Simulation summary

Calculations on Hg2CdS3 (Cc) with r²SCAN+rVV10 yield a shear modulus G of 14 GPa and an E-modulus of 39 GPa.